Computed values

## RhCuSi (P4/nmm)
r2SCAN results
rhodium 4d occupation number per atom: 8.5
barycentre of the filled part of the Rh 4d band referenced to the Fermi energy: -3.30 eV
copper 3d occupation number per atom: 9.7
barycentre of the filled part of the Cu 3d band referenced to the Fermi energy: -4.30 eV
silicon 3p occupation number per atom: 2.9
barycentre of the filled part of the Si 3p band referenced to the Fermi energy: -5.04 eV